With PBEsol, we obtain for Al3B2As5 (Imm2) a formation energy per atom of -0.13 eV per atom.
Calculations on B1 C1 Co4 (Fdd2) with HSE06 yield a DOS within ~0.4 eV of EF of 0.464 states/eV per atom.
Calculations on Ag on the Pd site (Ag_{Pd}) (next to 6 Cd and 3 Gd) in GdPdCd intermetallic (P31m) (1 of 9 replaced) with r2SCAN (remark: doubtful: it includes the strain energy of another functional's geometry) yield a substitution energy E_sub of 1.00 eV.
Calculations on Ti on the Sc site (Ti_{Sc}) in ScNb2Al intermetallic (P4/mmm) (1 of 8 replaced) with HSE06 yield a DOS within ~0.4 eV of EF of 0.632 states/eV per atom.